formula & symmetry & case & functional & remark & substitution energy E_sub [eV] \\
\hline
MgCu2Zn10 & P-1 & Co_Cu (site 2 of 2), 1/4 substitution & r2SCAN & - & 0.2 \\
Ga4NPAs2 & Amm2 & Sb_As, 1/8 substitution & PBEsol & - & 0.9 \\
Nb3Al2C & P4132 & O_C, 1/4 substitution & r2SCAN & - & -2.8 \\
Y2Sc6O & Fm-3m & F_O, 1/4 substitution & SevenNet-l3i5 (machine-learned potential) & - & 0.8 \\
Zr3TiS8 & - & As substituting for S (next to 1 Ti and 2 Zr) in a sheet, 1 in 24 & r2SCAN+SOC & doubtful: it includes the strain energy of another functional's geometry & 2.9 \\
Ta5VSn2 & P-4m2 & In_Sn, 1/8 substitution & PBEsol & - & 0.8 \\
Nb4WMo3 & P4/mmm & Cr_Mo (site 1 of 2), 1/12 substitution & PBEsol & - & 0.5 \\
TaIr & Pmma & Cu substituting for Ta (site 2 of 2), 1 in 12 & SevenNet-l3i5 (machine-learned potential) & - & 0.6 \\
VMnAl2 & P4/mmm & Co substituting for Mn, 1 in 8 & MACE-MPA-0 (machine-learned potential) & - & 0.0 \\
PtS (platinous sulfide) & P42/m & Ta_Pt (site 1 of 3), 1/16 substitution & LDA & doubtful: it includes the strain energy of another functional's geometry & 0.5 \\
cubic perovskite strontium metasilicate & - & S_O, 1/24 substitution & LDA & doubtful: it includes the strain energy of another functional's geometry & 6.8 \\
B20 PtAl & P213 & Mn substituting for Pt, 1 in 16 & r2SCAN & doubtful: it includes the strain energy of another functional's geometry & 1.7 \\